{"formula": "Mo(110)-(2×1) with 0.5 ML of O in threefold hollow sites", "case": "C atom (in C6H6, which has no bond to the surface; bonded to H and 2 C; one of 6 alike) of reacted Mo(C6H6)2 (split into C6H6Mo (on Mo and O) and C6H6 (with no bond to the surface)), 0.89 nm⁻² coverage", "xc": "r²SCAN on r²SCAN+rVV10 geometries", "remark": "other products may be lower; a charge-transfer final state, so the main line may lie higher", "Bader charge of C (with the core hole, counting its charge) [e]": -1.26, "adsorbate's gain of Bader electrons with the core hole (which overstates the charge transfer)": 0.62}
{"formula": "beta-Si3N4", "case": "complex formed by Al at the Si position and C at the Si position (Al_{Si}–C_{Si}), charge -1, atom: C with 4 N at 1.45 to 1.58 Å, part of the defect", "xc": "r2SCAN meta-GGA", "Bader charge of C (ground state) [e]": 1.22}
{"formula": "clean C54-TiSi2(001)", "case": "C atom (in C4F3; bonded to F and C, and to Si of the surface) of reacted hexafluorobutadiene (split into C4F3 (on Si and Ti) and 3 × F (on Ti)), 0.64 nm⁻² coverage", "xc": "r²SCAN on r²SCAN+rVV10 geometries", "remark": "the thin slab distorts; the surface is metastable, as it has a lower form; other products may be lower", "Bader charge of C (ground state) [e]": -0.15, "Bader charge of C (with the core hole, counting its charge) [e]": -0.79, "adsorbate's gain of Bader electrons with the core hole (which overstates the charge transfer)": 0.82}
{"formula": "silanol-terminated SiO2 (α-cristobalite, (101) face) with 4.9 single ≡Si–OH sites per nm²", "case": "C atom (in C12H16HfN; bonded to 3 H and C; one of 2 alike) of the adsorbed product of the step O-Hf(MeCp)2(OMe)* + NH3 → O-Hf(MeCp)2(NH2)* + MeOH (earlier: Hf(MeCp)2Me(OMe) binds at O-H and loses Me as CH4), 0.61 nm⁻² coverage", "xc": "r²SCAN on r²SCAN+rVV10 geometries", "remark": "the product may have lower forms", "Bader charge of C (ground state) [e]": -0.04, "Bader charge of C (with the core hole, counting its charge) [e]": -1.11, "adsorbate's gain of Bader electrons with the core hole (which overstates the charge transfer)": 0.07, "range of the initial-state C 1s shifts over the like atoms (highest less lowest) [eV]": 0.15}
{"formula": "bare Ir(111) surface", "case": "C atom (bonded to 3 H and N; one of 6 alike) of intact adsorbed HfCp(NMe2)3, 0.98 nm⁻² coverage", "xc": "r²SCAN on r²SCAN+rVV10 geometries", "Bader charge of C (ground state) [e]": 0.29, "Bader charge of C (with the core hole, counting its charge) [e]": -0.80, "adsorbate's gain of Bader electrons with the core hole (which overstates the charge transfer)": 0.58}
{"formula": "bare monoclinic-phase ZrO2 (-111) substrate", "case": "C atom (bonded to 3 H and C; one of 4 alike) of intact adsorbed Hf(NEtMe)4, 0.75 nm⁻² coverage", "xc": "r²SCAN on r²SCAN+rVV10 geometries", "Bader charge of C (ground state) [e]": 0.02, "Bader charge of C (with the core hole, counting its charge) [e]": -1.09, "adsorbate's gain of Bader electrons with the core hole (which overstates the charge transfer)": 0.15, "range of the initial-state C 1s shifts over the like atoms (highest less lowest) [eV]": 0.22}
{"formula": "amorphous Al2O3 with 7.2 OH per nm²", "case": "C atom (bonded to H and 2 C; one of 3 alike) of intact adsorbed pyridine, coverage 0.90 per nm²", "xc": "r²SCAN on r²SCAN+rVV10 geometries", "remark": "one small patch, and a learned potential made the glass; the surface is metastable, as it has a lower form", "Bader charge of C (ground state) [e]": 0.12, "Bader charge of C (with the core hole, counting its charge) [e]": -1.25, "adsorbate's gain of Bader electrons with the core hole (which overstates the charge transfer)": 0.10, "range of the initial-state C 1s shifts over the like atoms (highest less lowest) [eV]": 0.34}
{"formula": "aminated monoclinic HfO2(001) with 3.8 × 10¹⁴ cm⁻² bridging NH2 and 3.8 × 10¹⁴ cm⁻² bridging OH", "case": "C atom (bonded to 3 H and C) of intact adsorbed EtSH, 0.95 nm⁻² coverage", "xc": "r²SCAN on r²SCAN+rVV10 geometries", "remark": "the surface is metastable, as it has a lower form", "Bader charge of C (ground state) [e]": 0.02, "Bader charge of C (with the core hole, counting its charge) [e]": -1.08, "adsorbate's gain of Bader electrons with the core hole (which overstates the charge transfer)": 0.10}
{"formula": "clean TiN(100) surface", "case": "C atom (in C6H18HfN3; bonded to 3 H and N; one of 6 alike) of the adsorbed product of the step Hf(NMe2)4 → Hf(NMe2)3* + NMe2*, 0.86 nm⁻² coverage", "xc": "r²SCAN on r²SCAN+rVV10 geometries", "remark": "the program warned about the relaxation's electronic state; the product may have lower forms; the hole is probably overscreened in this small cell", "Bader charge of C (with the core hole, counting its charge) [e]": -0.82, "adsorbate's gain of Bader electrons with the core hole (which overstates the charge transfer)": 0.66}
{"formula": "Ru(0001) surface with a monolayer of hydrogen adsorbed at fcc hollow sites", "case": "C atom (in C2H5O; bonded to 3 H and C) of reacted MeCHO (turned into C2H5O (with H from the slab, on Ru)), 0.99 nm⁻² coverage", "xc": "r²SCAN on r²SCAN+rVV10 geometries", "remark": "other products may be lower", "Bader charge of C (ground state) [e]": 0.00}
{"formula": "clean a-InGaZnO4 slab", "case": "C atom (bonded to 3 H and Si; one of 3 alike) of intact adsorbed SiMe3Cl, 0.86 nm⁻² coverage", "xc": "r²SCAN on r²SCAN+rVV10 geometries", "remark": "one small patch, and a learned potential made the glass; at best metastable, as a reacted form is lower", "Bader charge of C (ground state) [e]": -0.81, "Bader charge of C (with the core hole, counting its charge) [e]": -1.45, "adsorbate's gain of Bader electrons with the core hole (which overstates the charge transfer)": 0.08, "range of the initial-state C 1s shifts over the like atoms (highest less lowest) [eV]": 0.30}
{"formula": "Si(100)-(2×1) with every dimer capped by one OH and one H, the OH groups aligned on one side of the row", "case": "C atom (bonded to 3 H and Al; one of 3 alike) of intact adsorbed AlMe3, 0.85 nm⁻² coverage", "xc": "r²SCAN on r²SCAN+rVV10 geometries", "remark": "at best metastable, as a reacted form is lower", "Bader charge of C (ground state) [e]": -0.72, "Bader charge of C (with the core hole, counting its charge) [e]": -1.36, "adsorbate's gain of Bader electrons with the core hole (which overstates the charge transfer)": 0.08, "range of the initial-state C 1s shifts over the like atoms (highest less lowest) [eV]": 0.31}